Calculated properties

| Crystal | Symmetry | Case | Method | Result |
|---|---|---|---|---|
| MgAl2O4 spinel | - | substitutional P impurity at the O site (PO) | HSE06 | shortest P–O separation, defect charge +3 1.72 angstrom; off-center distance of the P dopant, charge state +3 1.15 angstrom; shortest P–Mg separation, defect charge +1 2.35 angstrom; off-center distance of the P dopant, charge state +1 0.60 angstrom; shortest P–Al separation, defect charge 0 2.27 angstrom; off-center distance of the P dopant, charge state 0 0.47 angstrom |
| HfZrO4 | Cmmm, no. 65 | substitutional P impurity at the O site (PO), site 4g, first coordination shell of 1 Hf and 2 Zr, d_avg = 2.10 Å | DD-RSH-CAM | shortest P–O separation, defect charge +7 1.53 angstrom; off-center distance of the P dopant, charge state +7 1.85 angstrom |